First-principles data

- SrV3O7 [Pmmn]: HSE06, on the structure from r2SCAN+U, of the electrons alone, at long wavelengths HSE06 refractive index 1.870, HSE06 birefringence 0.035
- Li5Mn6O12 [P1]: HSE06, on the structure from r2SCAN+U, of the electrons alone, at long wavelengths HSE06 refractive index 2.108, HSE06 birefringence 0.589
- pyrochlore Cd$_2$Sb$_2$O$_7$: HSE06, on the structure from r2SCAN, of the electrons alone, at long wavelengths HSE06 refractive index 1.996, HSE06 birefringence 0.000
- BaZr$_5$O$_{11}$ [P2$_1$/c]: HSE06, on the structure from r2SCANh, of the electrons alone, at long wavelengths HSE06 refractive index 1.955, HSE06 birefringence 0.042
- VP2O7 [P21]: HSE06, on the structure from r2SCAN+U, of the electrons alone, at long wavelengths HSE06 refractive index 1.827, HSE06 birefringence 0.156
- Sr2NiMoO6 [I4/m]: HSE06, on the structure from r2SCAN+U, of the electrons alone, at long wavelengths HSE06 refractive index 2.174, HSE06 birefringence 0.003
- LiNbO3-type ZnSnO$_3$: HSE06, on the structure from r2SCANh, of the electrons alone, at long wavelengths HSE06 refractive index 2.006, HSE06 birefringence 0.032
- LaSiBO$_5$ stillwellite [P3$_1$]: HSE06, on the structure from r2SCANh, of the electrons alone, at long wavelengths HSE06 refractive index 1.772, HSE06 birefringence 0.017
- Hg$_2$GeSe$_4$ [I$\bar{4}$]: HSE06, on the structure from r2SCANh, of the electrons alone, at long wavelengths HSE06 refractive index 2.858, HSE06 birefringence 0.084
- BiScO$_4$ [P2/c]: HSE06, on the structure from r2SCANh, of the electrons alone, at long wavelengths HSE06 refractive index 2.182, HSE06 birefringence 0.135
- BaTi$_5$O$_{11}$ [P2$_1$/c]: HSE06, on the structure from r2SCANh, of the electrons alone, at long wavelengths HSE06 refractive index 2.213, HSE06 birefringence 0.064